Q: What does LAK on r2SCAN geometries give for an O atom (bonded to 4 In; 3.78 Å from the defect) at interstitial H (charge -1; as H on metal; nearest metals In at 1.8 Å, Zn at 1.9 Å, Ga at 2.7 Å, In at 2.9 Å and In at 3.3 Å) in a-In–Ga–Zn–O with cation ratio In:Ga:Zn = 3:1:1 (remark: such values missed their lab check; a learned potential made the glass; usually not the lowest form at this charge)?
A: The electric quadrupole coupling constant C_Q of the O-17 nucleus is -1.52 MHz.

Task: estimate the DFT (r2SCAN) result for wurtzite ZnO with Cd on 8.33% of the cation sites (stress-free, one quasi-random Zn44Cd4O48 cell) (remark: not checked against measurements).
Answer: cell parameter a 3.267 Å and cell length c 5.249 Å

Q: What does PBEsol on rescaled r2SCAN geometries give for a freestanding 1.21-nm-thick (110)-oriented thin film of NiAl (Pm-3m) (slab of 6 atomic layers, ordered F adlayer (8.6 atoms/nm²) on the top surface, 300 K, transport along [1-10]) (remark: not checked against measurements)?
A: The width-normalised ballistic conductance for a chemical potential shift of -0.2 eV is 13.3 G₀/nm, the width-normalised ballistic conductance for a chemical potential shift of -0.1 eV is 14.7 G₀/nm, the width-normalised ballistic conductance for a chemical potential shift of +0.1 eV is 13.0 G₀/nm and the width-normalised ballistic conductance for a chemical potential shift of +0.2 eV is 11.5 G₀/nm.

Q: What does r2SCAN+rVV10 give for Pca2_1 ZrO2:(La,Ti) with 6.25% La and 3.12% Ti on the cation sublattice and 1.56% charge-compensating V_O on the O sublattice (relaxed lattice parameters and positions (zero stress), one Zr29La2TiO63 SQS, no configurational averaging)?
A: The mean Born dynamical charge of La is 4.33 e, the mean Born dynamical charge of Zr is 5.36 e, the mean Born dynamical charge of Ti is 5.24 e and the mean Born dynamical charge of O is -2.69 e.

Q: What does ωB97M-V//r2SCAN+rVV10 give for H2O/hydroxylated wz-ZnO(0001) with a bridging OH coverage of 5.6 nm⁻² (intact molecule, surface coverage 0.92 nm^-2) (remark: not checked against measurements; the slab has an unscreened polarization field; a bond of the surface opens)?
A: The E_slab+ads − E_slab − E_ads,free is -1.05 eV.

Task: estimate the r2SCAN ΔSCF on HSE06 geometries result for a Si atom (bonded to 3 O at 1.58 to 1.76 Å and 1 C at 1.85 Å; 3.3 Å from the defect's centre; 0.8 Å into the amorphous SiO2 from the interface) at interstitial C (charge +2; 0.7 Å into the amorphous SiO2 from the interface) in a stack of SiO2 on (11-20)-oriented SiC (4H polytype) (remark: atoms' shifts narrowly missed their lab check; one small model of the interface; atoms move off their sites; the frozen core made Si's shifts 12% too large in test molecules; includes this model's interface dipole).
Answer: Si 2p core-level shift relative to the mean binding energy inside defect-free 4H-SiC 3.38 eV

Task: estimate the r2SCAN+rVV10 result for VOCl3 adsorbed on α-cristobalite SiO2(101) with 4.9 single silanols per nm² (coverage 0.61 per nm², intact).
Answer: shortest bond length between an V atom of the adsorbate and an O atom of the surface 2.25 Å, shortest H-bond distance r(H···O), surface-donated 2.11 Å, largest V-Cl bond length change, adsorbed minus free molecule 0.081 Å and largest V-O bond length change, adsorbed minus free molecule 0.009 Å

Task: estimate the r2SCAN+rVV10 result for the reaction GaCH3(g) → GaCH3* (adsorption of a growth species) on AlN(10-10) surface without adsorbates (periodic surface cell, 1.23 nm²) (remark: not checked against measurements).
Answer: reaction energy for adsorption (negative if exothermic) -2.47 eV

Q: What does HSE06 on r2SCAN geometries give for an O atom (bonded to 1 In, 1 Ga and 2 Zn; 3.28 Å from the defect) at an O vacancy (charge 0; the missing O was bonded to 1 In and 2 Ga; nearest metals In at 1.5 Å, Ga at 1.7 Å, Ga at 2.8 Å, Zn at 3.2 Å and Zn at 3.3 Å) in a-In–Ga–Zn–O with cation ratio In:Ga:Zn = 2:1:1 (remark: such values missed their lab check; a learned potential made the glass)?
A: The electric quadrupole coupling constant C_Q of the O-17 nucleus is 2.79 MHz.

Task: estimate the DFT (r2SCAN) result for substitutional F in Ge.
Answer: net atomic charge of F from Bader analysis, defect charge state 0 -0.79 e, net atomic charge of F from Bader analysis, defect charge state -1 -0.80 e and net atomic charge of F from Bader analysis, defect charge state -3 -0.79 e

Task: estimate the DFT-LDA result for monoclinic HfO2 (P21/c) alloyed with Lu and Nb at 6.25% and 6.25% of the metal sites, respectively (relaxed lattice parameters and positions (zero stress), one Hf28Lu2Nb2O64 SQS, no configurational averaging) (remark: not checked against measurements).
Answer: calculated VBM–CBM gap (counting any defect levels) 3.07 eV

Task: estimate the optB88-vdW//rev-vdW-DF2 result for the reaction 3/2 [RhCl3]2(g) + 17/2 SiH3N(CH3)2(g) → Rh3Si4(s) + 17/2 HN(CH3)2(g) + 9/2 SiCl2(g) + 17/2 H2(g) (remark: this method missed its lab check, putting depositions too far uphill).
Answer: electronic energy of reaction -8.08 eV, free energy change of the reaction at 200 °C, 1 bar of each gas -14.64 eV, free energy change of the reaction at 300 °C, 1 bar of each gas -15.99 eV and free energy change of the reaction at 400 °C, 1 bar of each gas -17.34 eV

Task: estimate the CCSD(T)//ωB97X-D3(BJ) result for the gas-phase ion-pair formation e⁻ + SnMeI2 → SnMeI⁺ + I⁻ + e⁻ (remark: not checked against measurements).
Answer: E_th (thermochemical, 0 K) 6.70 eV

Q: What does PBE0-D4//rev-vdW-DF2 give for the sublimation Hf2(C5H12N3)6Cl2(s) → Hf2(C5H12N3)6Cl2(g) (C5H12N3 has SMILES CN(C)C(=[N-])N(C)C) (molecular crystal, space group P-1, 1 formula unit per primitive cell) (remark: the same calculation in rev-vdW-DF2 missed its lab check on differences between like compounds)?
A: The sublimation energy at 0 K without ZPE is 206.0 kJ/mol, the ΔH_sub(298 K) estimated as ΔE_static − 2RT is 201.1 kJ/mol and the D4 London dispersion contribution to the sublimation energy (no vibrations) is 218.8 kJ/mol.

Q: What does rev-vdW-DF2 give for the decomposition of surface-bound MoO2Cl to surface-bound MoOCl and O on Mo(110) already carrying 8.0 O adatoms per nm² (cell cross-section 1.12 nm^2) (remark: the barrier may be too high, as the path starts above the reactants' lowest state; the saddle has no imaginary mode on a rigid slab; the layer rearranges into a higher form than its reference, and a lower one may exist)?
A: The TS Mo···O distance (bond cleavage) is 3.02 Å, the net charge on the adsorbate at the saddle point (Bader partitioning) is -1.81 e and the zero-point energy correction to the forward activation energy is -0.02 eV.

Task: estimate the PBEsol (partly with r2SCAN force constants) + T-matrix and Boltzmann transport result for H at an interstitial site in cubic diamond (C) (neutral charge state, 1 unpaired electron, defect concentration 1 × 10²⁰ cm⁻³) (remark: the same calculation in r2SCAN missed its lab check; leaves out scattering by the defect's spin or reorientation; from a small supercell, whose images affect the defect strongly).
Answer: κ_L (300 K, boundary MFP 20 nm) 69.8 W/m·K, κ_L (300 K, boundary MFP 100 nm) 221 W/m·K and κ_L (300 K, boundary MFP 1000 nm) 596 W/m·K